DFT results

Calculations on strontium thiocyanate (C2/c) with r²SCAN yield a single-axis rms displacement u_rms (Sr, 298 K) of 0.118 Å, a single-axis rms displacement u_rms (C, 298 K) of 0.127 Å, a single-axis rms displacement u_rms (N, 298 K) of 0.142 Å and a single-axis rms displacement u_rms (S, 298 K) of 0.166 Å.
Calculations on vanadium cobalt silicide (VCoSi) (F-43m) with r²SCAN yield a single-axis rms displacement u_rms (V, 298 K) of 0.056 Å, a single-axis rms displacement u_rms (Co, 298 K) of 0.054 Å and a single-axis rms displacement u_rms (Si, 298 K) of 0.061 Å.
With r²SCAN, we obtain for barium iridium boride (BaIr2B2) (I4/mmm) a single-axis rms displacement u_rms (Ba, 298 K) of 0.091 Å, a single-axis rms displacement u_rms (Ir, 298 K) of 0.061 Å and a single-axis rms displacement u_rms (B, 298 K) of 0.080 Å.
Calculations on monoclinic double perovskite NbHoSr2O6 with r²SCAN yield a single-axis rms displacement u_rms (Sr, 298 K) of 0.088 Å, a single-axis rms displacement u_rms (Ho, 298 K) of 0.062 Å, a single-axis rms displacement u_rms (Nb, 298 K) of 0.058 Å and a single-axis rms displacement u_rms (O, 298 K) of 0.092 Å.
With r²SCAN, we obtain for GaBaTeO6 (P-31c) a single-axis rms displacement u_rms (Ba, 298 K) of 0.104 Å, a single-axis rms displacement u_rms (Ga, 298 K) of 0.090 Å, a single-axis rms displacement u_rms (Te, 298 K) of 0.083 Å and a single-axis rms displacement u_rms (O, 298 K) of 0.107 Å.
Calculations on PbFCl-type praseodymium oxychloride with r²SCAN yield a single-axis rms displacement u_rms (Pr, 298 K) of 0.073 Å, a single-axis rms displacement u_rms (O, 298 K) of 0.081 Å and a single-axis rms displacement u_rms (Cl, 298 K) of 0.108 Å.
Calculations on orthorhombic lutetium manganite with r²SCAN+U yield a single-axis rms displacement u_rms (Lu, 298 K) of 0.068 Å, a single-axis rms displacement u_rms (Mn, 298 K) of 0.063 Å and a single-axis rms displacement u_rms (O, 298 K) of 0.076 Å.
With r²SCAN+U, we obtain for quadruple perovskite Fe4Cu3PrO12 a single-axis rms displacement u_rms (Pr, 298 K) of 0.063 Å, a single-axis rms displacement u_rms (Cu, 298 K) of 0.059 Å, a single-axis rms displacement u_rms (Fe, 298 K) of 0.061 Å and a single-axis rms displacement u_rms (O, 298 K) of 0.070 Å.
With r²SCAN, we obtain for rubidium thulium oxide (RbTmO2) (R-3m) a single-axis rms displacement u_rms (Rb, 298 K) of 0.101 Å, a single-axis rms displacement u_rms (Tm, 298 K) of 0.064 Å and a single-axis rms displacement u_rms (O, 298 K) of 0.078 Å.
With r²SCAN, we obtain for Sr4LiSi4N8F (P4nc) a single-axis rms displacement u_rms (Li, 298 K) of 0.105 Å, a single-axis rms displacement u_rms (Sr, 298 K) of 0.077 Å, a single-axis rms displacement u_rms (Si, 298 K) of 0.054 Å, a single-axis rms displacement u_rms (N, 298 K) of 0.076 Å and a single-axis rms displacement u_rms (F, 298 K) of 0.096 Å.
With r²SCAN, we obtain for BaIr2O6 (R3) a single-axis rms displacement u_rms (Ba, 298 K) of 0.103 Å, a single-axis rms displacement u_rms (Ir, 298 K) of 0.060 Å and a single-axis rms displacement u_rms (O, 298 K) of 0.083 Å.
With r²SCAN, we obtain for CaCO3-IIIb (P-1) a single-axis rms displacement u_rms (Ca, 298 K) of 0.089 Å, a single-axis rms displacement u_rms (C, 298 K) of 0.086 Å and a single-axis rms displacement u_rms (O, 298 K) of 0.112 Å.